Calculated properties

According to transition-state theory on r2SCAN+rVV10, the reaction Ge2H6(g) → Ge2H5* + H* (dissociative adsorption; Ge2H5 goes to the Ge adatom and H to the Ge rest atom) at an adatom and the nearest rest atom (bare Ge and bare Ge) on clean Ge(111)-2×2 with adatoms (1.66 nm² cell) (remark: this method missed its lab check on barriers; a lower path may exist) has a log10(rate/s⁻¹) per free site from the gas at 1 Torr, 300 °C of -2.8, a log10(rate/s⁻¹) per free site from the gas at 1 Torr, 400 °C of -2.1, a log10(rate/s⁻¹) per free site from the gas at 1 Torr, 500 °C of -1.5, a log10[k(300 °C)/s⁻¹], starting from the adsorbed state of 4.8, a log10[k(400 °C)/s⁻¹], starting from the adsorbed state of 5.9 and a log10[k(500 °C)/s⁻¹], starting from the adsorbed state of 6.7.

According to transition-state theory on rev-vdW-DF2//r2SCAN+rVV10, the reaction In-O-H* + ZnEt2 → In-O-ZnEt* + C2H6 (next cycle's ligand exchange; following O-H* + InMe3 → O-InMe2* + CH4 and then O-InMe2* + H2O → O-InMe(OH)* + CH4 and then O-InMe(OH)* + H2O → O-In(OH)2* + CH4; the grafted In is bonded to one O and one OH of the surface) on SiO2(101) (α-cristobalite, 4.9 single silanols/nm²) (in-plane supercell area of 1.63 nm²) (remark: r2SCAN+rVV10 missed its lab check on barriers; the starting surface has a lower form) has a log10(r/s⁻¹) per free site from the gas at 1 Torr and 100 °C of -1.7, a log10(r/s⁻¹) per free site from the gas at 1 Torr and 200 °C of -1.4, a log10(r/s⁻¹) per free site from the gas at 1 Torr and 300 °C of -1.2, a log10(r/s⁻¹) per free site from the gas at 1 Torr and 400 °C of -1.0, a base-10 log of the elementary-step rate constant, in s⁻¹, from the adsorbed initial state at 100 °C of 3.9 and a base-10 log of the elementary-step rate constant, in s⁻¹, from the adsorbed initial state at 200 °C of 5.6.

According to transition-state theory on HSE06-D3(BJ)//r2SCAN+rVV10, the reaction N2H4 → NHNH2* + H* (dissociative adsorption) on bare GaAs(110) (1.35 nm² cell) (remark: r2SCAN+rVV10 missed its lab check on barriers) has a log10(rate/s⁻¹) per free site from the gas at 1 Torr, 400 °C of -2.3, a log10[k(100 °C)/s⁻¹], starting from the adsorbed state of -11.7, a log10[k(200 °C)/s⁻¹], starting from the adsorbed state of -6.7, a log10[k(300 °C)/s⁻¹], starting from the adsorbed state of -3.5 and a log10[k(400 °C)/s⁻¹], starting from the adsorbed state of -1.2.

At the transition-state theory on rev-vdW-DF2//r2SCAN+rVV10 level, the ligand transfer F* + SiBr4 → Br* + SiFBr3, which hands Br to a top Hf atom (originally bonded to 5 F and 3 O) on fluorinated m-HfO2(-111) with 18.3 F/nm² (surface area of 1.31 nm² per cell) (remark: r2SCAN+rVV10 missed its lab check on barriers; a higher saddle may lie on the way; a lower path may exist; the products lie above the transition state; the starting site has a lower form; the surface is metastable, as it has a lower form) shows a log10(rate/s⁻¹) per free site, from the gas at 1 Torr and 150 °C of -10.9, a log10(rate/s⁻¹) per free site, from the gas at 1 Torr and 250 °C of -8.8, a log10(rate/s⁻¹) per free site, from the gas at 1 Torr and 350 °C of -7.3, a log10 of the kinetic constant in s⁻¹ for the adsorbed molecule passing over the barrier at 150 °C of -2.8, a log10 of the kinetic constant in s⁻¹ for the adsorbed molecule passing over the barrier at 250 °C of 0.0 and a log10 of the kinetic constant in s⁻¹ for the adsorbed molecule passing over the barrier at 350 °C of 1.9.

According to transition-state theory on r2SCAN+rVV10, the reaction Si-H* + VCl4 → Si-VCl3* + HCl (ligand exchange on a hydrogen-ended surface) on H-terminated Si(100)-(2×1) with one H per dimer atom (A = 1.18 nm² per surface cell) (remark: not checked against measurements) has a log10(rate/s⁻¹) per free site from the gas at 1 Torr, 100 °C of -10.4, a log10(rate/s⁻¹) per free site from the gas at 1 Torr, 200 °C of -8.0, a log10(rate/s⁻¹) per free site from the gas at 1 Torr, 300 °C of -6.4, a log10(rate/s⁻¹) per free site from the gas at 1 Torr, 400 °C of -5.2, a log10[k(100 °C)/s⁻¹], starting from the adsorbed state of -3.6 and a log10[k(200 °C)/s⁻¹], starting from the adsorbed state of -0.3.

At the transition-state theory on r2SCAN+rVV10 level, the etch step (*N)3SiF + H(g) → (*N)2SiHF + *N• (H• breaking the Si-N back bond, from the Si side) on amorphous Si3N4 with 4.3 F and 4.3 NH per nm² (at a site with one Si that starts bonded to F at 1.58, N at 1.73, N at 1.77 and N at 1.80 Å, whose 1.80 Å bond breaks, 1.16 nm² cell) (remark: this method missed its lab check on barriers; a lower path may exist; its edge-sharing tetrahedra may be unusually reactive; one patch of a glass that a learned potential made; one site of one small amorphous model; semilocal DFT tends to lower or remove radicals' barriers; the surface is metastable, as it has a lower form) shows a log10(r/s⁻¹) for barrier crossing per vacant site from the gas at 1 Torr and 25 °C of -1.9, a log10(r/s⁻¹) for barrier crossing per vacant site from the gas at 1 Torr and 250 °C of 1.0 and a log10(r/s⁻¹) for barrier crossing per vacant site from the gas at 1 Torr and 600 °C of 2.5.

According to transition-state theory on HSE06-D3(BJ)//r2SCAN+rVV10 with a ωB97M-V cluster correction, the reaction SiH2Cl2(g) → SiH2Cl* + Cl* (dissociative adsorption; SiH2Cl goes to the Ge atom and Cl to the Sn atom) at neighbouring atoms of two dimers in one row (bare Ge and bare Sn) on otherwise H-passivated Ge(001)-2×1 surface (A = 2.56 nm² per surface cell) (remark: r2SCAN+rVV10 missed its lab check on barriers) has a log10(rate/s⁻¹) per free site from the gas at 1 Torr, 300 °C of 1.0, a log10(rate/s⁻¹) per free site from the gas at 1 Torr, 400 °C of 1.1, a log10(rate/s⁻¹) per free site from the gas at 1 Torr, 500 °C of 1.1, a log10[k(300 °C)/s⁻¹], starting from the adsorbed state of 6.6, a log10[k(400 °C)/s⁻¹], starting from the adsorbed state of 7.4 and a log10[k(500 °C)/s⁻¹], starting from the adsorbed state of 8.0.

According to transition-state theory on HSE06-D3(BJ)//r2SCAN+rVV10, the etch step *NH + HCl(g) → Cl (on 1 Al) + *NH-H (HCl splitting its H-Cl bond) on F/H-terminated AlN(10-10) (one F per surface Al, one H per surface N) (simulation cell of 0.93 nm²) (remark: not checked against measurements) has a log10(r/s⁻¹) for barrier crossing per vacant site from the gas at 1 Torr and 25 °C of -29.2, a log10(r/s⁻¹) for barrier crossing per vacant site from the gas at 1 Torr and 250 °C of -15.8, a log10(r/s⁻¹) for barrier crossing per vacant site from the gas at 1 Torr and 600 °C of -8.6, a log base 10 of the per-second reaction rate constant of the adsorbed species at 25 °C of -26.5, a log base 10 of the per-second reaction rate constant of the adsorbed species at 250 °C of -10.4 and a log base 10 of the per-second reaction rate constant of the adsorbed species at 600 °C of -1.9.

According to transition-state theory on RPBE//r2SCAN+rVV10, the reaction O-H* + InMe2Cl → O-InMeCl* + CH4 (first ligand exchange) on hydroxylated bixbyite In2O3(111) (3.4 bridging OH nm⁻²) (A = 1.78 nm² per surface cell) (remark: r2SCAN+rVV10 missed its lab check on barriers; a higher saddle may lie on the way) has a log10(rate/s⁻¹) per free site from the gas at 1 Torr, 400 °C of -2.5, a log10[k(100 °C)/s⁻¹], starting from the adsorbed state of 3.1, a log10[k(200 °C)/s⁻¹], starting from the adsorbed state of 5.5, a log10[k(300 °C)/s⁻¹], starting from the adsorbed state of 7.0 and a log10[k(400 °C)/s⁻¹], starting from the adsorbed state of 8.1.

According to transition-state theory on r2SCAN+rVV10, the ligand transfer F* + B(CH3)3 → CH3* + BF(CH3)2, which hands CH3 to a top Al atom (originally bonded to 5 F) on amorphous-state AlF3 (surface area of 1.39 nm² per cell) (remark: this method missed its lab check on barriers; a higher saddle may lie on the way; one site of one small amorphous model) has a log10(rate/s⁻¹) per free site, from the gas at 1 Torr and 150 °C of -5.5, a log10(rate/s⁻¹) per free site, from the gas at 1 Torr and 250 °C of -4.4, a log10(rate/s⁻¹) per free site, from the gas at 1 Torr and 350 °C of -3.7, a log10 of the kinetic constant in s⁻¹ for the adsorbed molecule passing over the barrier at 150 °C of -0.1, a log10 of the kinetic constant in s⁻¹ for the adsorbed molecule passing over the barrier at 250 °C of 2.2 and a log10 of the kinetic constant in s⁻¹ for the adsorbed molecule passing over the barrier at 350 °C of 3.8.

At the transition-state theory on r2SCAN+rVV10 level, the reaction Si2H6(g) → SiH3* + SiH3* (dissociative adsorption) at two atoms of one trimer (bare As and bare As) on bare InAs(111)B surface in its (2×2) phase (A = 1.92 nm² per surface cell) (remark: this method missed its lab check on barriers) shows a log10(rate/s⁻¹) per free site from the gas at 1 Torr, 400 °C of -9.2, a log10(rate/s⁻¹) per free site from the gas at 1 Torr, 550 °C of -7.0, a log10(rate/s⁻¹) per free site from the gas at 1 Torr, 700 °C of -5.5, a log10[k(400 °C)/s⁻¹], starting from the adsorbed state of -1.7, a log10[k(550 °C)/s⁻¹], starting from the adsorbed state of 0.9 and a log10[k(700 °C)/s⁻¹], starting from the adsorbed state of 2.6.

According to transition-state theory on r2SCAN+rVV10, the reaction SiCl3CH3(g) → SiCl2CH3* + Cl* (dissociative adsorption) at the two atoms of one dimer (bare Si and bare Si) on otherwise H-terminated 3C-SiC(001)-(2×1) surface (A = 1.52 nm² per surface cell) (remark: this method missed its lab check on barriers) has a log10(rate/s⁻¹) per free site from the gas at 1 Torr, 1100 °C of 1.8, a log10(rate/s⁻¹) per free site from the gas at 1 Torr, 1350 °C of 1.8, a log10(rate/s⁻¹) per free site from the gas at 1 Torr, 1600 °C of 1.7, a log10[k(1100 °C)/s⁻¹], starting from the adsorbed state of 11.3, a log10[k(1350 °C)/s⁻¹], starting from the adsorbed state of 11.4 and a log10[k(1600 °C)/s⁻¹], starting from the adsorbed state of 11.4.

At the transition-state theory on r2SCAN+rVV10 level, the ligand transfer O* + CF4 → O-CF3* + F*, which hands F to a top Ti atom (originally bonded to 5 O) on pristine (101) facet of anatase TiO2 (surface area of 1.55 nm² per cell) (remark: not checked against measurements) shows a log10(rate/s⁻¹) per free site, from the gas at 1 Torr and 150 °C of -22.6, a log10(rate/s⁻¹) per free site, from the gas at 1 Torr and 250 °C of -17.8, a log10(rate/s⁻¹) per free site, from the gas at 1 Torr and 350 °C of -14.5, a log10 of the kinetic constant in s⁻¹ for the adsorbed molecule passing over the barrier at 150 °C of -15.7, a log10 of the kinetic constant in s⁻¹ for the adsorbed molecule passing over the barrier at 250 °C of -10.4 and a log10 of the kinetic constant in s⁻¹ for the adsorbed molecule passing over the barrier at 350 °C of -6.7.